Computed values

## Zr6CN3 in R3, No. 146, neutral point defect C_N (site 3 of 3), relative to the pure elements, supercell of 30 atoms
MACE-MPA-0 (machine-learned potential) results
ΔEf: 1.71 eV